Simulation summary

When the surface step CH3NC(CH2)O* + O* → CH3NC(CH)O* + OH* on the (10-11) face of ruthenium is calculated with RPBE//rev-vdW-DF2, the activation barrier from the separately adsorbed reactants is 1.30 eV.